Simulation summary

Q: What does PBEsol give for Cu2CdSnTe4 (I-42m) (+1% uniaxial strain along [110])?
A: The calculated energy gap is 0.00 eV.

Q: What does r²SCAN give for Rh2CrAg (P4/mmm) (using the MgCrRh2 cell parameters) (remark: doubtful: a control may not isolate what it is meant to, or may not be quite as described)?
A: The elastic stiffness coefficient c11 is 177.2 GPa, the elastic stiffness coefficient c12 is 226.4 GPa, the elastic stiffness coefficient c13 is 196.1 GPa, the elastic stiffness coefficient c33 is 219.4 GPa and the elastic stiffness coefficient c44 is 122.1 GPa.

Task: estimate the optB88-vdW+U result for T′-La2CuO4 (I4/mmm) (-0.8% biaxial strain in the (100) plane).
Answer: density of electronic states g(E) within roughly 0.2 eV on either side of the Fermi level 0.242 states/eV per atom

Task: estimate the TM result for Co3NbSi2 (P4/mmm).
Answer: density of electronic states g(E) within roughly 0.2 eV on either side of the Fermi level 0.440 states/eV per atom, spin polarisation of the electronic states near the Fermi level 43.26 % and maximum site-projected spin moment 0.562 μ_B

Q: What does MACE-MPA-0 (machine-learned potential) give for Co2Cr (Cm) (remark: without LO-TO splitting)?
A: The maximum zone-center phonon frequency (no LO-TO splitting) is 238 1/cm.

Q: What does PET-OMat-S (machine-learned potential) give for V2AlC (vanadium aluminum carbide) (R-3m) (remark: without LO-TO splitting)?
A: The maximum zone-center phonon frequency (no LO-TO splitting) is 693 1/cm.

Task: estimate the PBEsol result for RuCs4O4 (C2/m).
Answer: volume 23.8 Å^3/atom

Task: estimate the rSCAN result for Au (gold) ((111)-plane biaxial strain: +0.75%).
Answer: density of electronic states g(E) within roughly 0.2 eV on either side of the Fermi level 0.271 states/eV per atom, Fermi-surface average of vF 14.31 10⁵ m/s and average in-plane stress (tensile positive) 0.580 GPa

Task: estimate the PBEsol result for CaMoO4 (calcium molybdate) (I4_1/a) (under an applied pressure of 16 GPa).
Answer: average electron effective mass 3.52 m0

Task: estimate the r²SCAN result for MoCu4 (I4/m).
Answer: density of electronic states g(E) within roughly 0.2 eV on either side of the Fermi level 0.786 states/eV per atom

Q: What does SevenNet-l3i5 (machine-learned potential) give for CoNi2Ga (P4/mmm)?
A: The volume is 11.5 Å^3/atom.

Q: What does LDA give for TiRbBr3 (P6_3/mmc) ((11-20)-plane biaxial strain: -0.8%)?
A: The total magnetic moment per atom is 0.24 μB per atom.